Calculated properties

[B3LYP-D4/C-PCM with 12 explicit outer waters] [Zr(C2O4)(OH)3(H2O)]⁻ anion in water, octahedral, singlet, ligand bound by 2 carboxyl O; ligand, in any protonation state: oxalate: mean bond length from Zr to the ligand's carboxyl O = 2.221 Å, mean bond length from Zr to hydroxide = 2.027 Å, mean bond length from Zr to water = 2.271 Å, number of hydrogen bonds donated to the outer waters = 5, number of hydrogen bonds accepted from the outer waters = 8
[B3LYP-D4/C-PCM with 12 explicit outer waters] aqueous-phase [Zr(C2H3O2)(OH)3(H2O)2], octahedral, singlet, ligand bound by 1 carboxyl O; ligand, in any protonation state: acetate: mean bond length from Zr to the ligand's carboxyl O = 2.166 Å, mean bond length from Zr to hydroxide = 2.014 Å, mean bond length from Zr to water = 2.314 Å, number of hydrogen bonds donated to the outer waters = 4, number of hydrogen bonds accepted from the outer waters = 6